Simulation summary

- Fe₄Ga₄B (iron gallium boride) (P4/mcc): r²SCAN (remark: the magnetic order is undecided) highest magnetic moment on any atom 2.45 Bohr magnetons, net magnetization 0.87 T, absolute value of the spin polarization at EF 23 %, lowest energy among non-FM spin configurations, referenced to FM 2 meV per magnetic atom
- Ir₈Ni₁₃Si₂B₆ (Fm3̄m), (111)-oriented surface, slab: large: r²SCAN H₂O adsorption energy (r2SCAN) -0.58 eV, NH₃ adsorption energy (r2SCAN) -0.96 eV, r2SCAN adsorption energy difference (H₂O minus NH₃) 0.38 eV
- Al₃Cd₂Be₁₂Au₁₆Cu₂Ir₁₀ (Cm), (010)-oriented surface: r²SCAN r²SCAN adsorption energy of H 0.08 eV, r²SCAN adsorption energy of O 2.02 eV, r²SCAN adsorption energy difference ΔE_H* − ΔE_O* -1.95 eV
- Y6Hf5N9 (R-3m): r²SCAN bulk modulus B 186 GPa
- Rh7Au5Be10 (Amm2), (001) surface: r²SCAN non-dissociative H₂ adsorption energy with the r2SCAN functional -0.91 eV
- Cd2AlSbO6 (P21/c): the study of doping limits (r2SCAN, against HSE06's band edges) Fermi-level limit for hole doping, measured upward from the top of the valence band 1.56 eV, n-type Fermi-level pinning position below the conduction band edge -0.06 eV
- Rh₄Rb₂SiAs₃ (Amm2): r²SCAN bulk modulus B 52 GPa
- Na₄P₂S₆ (C2/m): r2SCAN+rVV10 bulk modulus B 26 GPa
- Tl₂PuO₄ (thallium plutonium oxide) (Pbam): r²SCAN formation enthalpy -1.89 eV per atom
- Lu2ScSiC (Cmcm), interstitial He: r²SCAN He-induced change in net cell magnetic moment (one atom added) 1.23 Bohr magnetons
- Y₇Sc₄AlN₁₂ (yttrium scandium aluminum nitride) (Pm): r2SCANh theoretical band gap Eg 1.37 eV
- Ba2FeS4 (P21/m): HSE theoretical band gap Eg 0.00 eV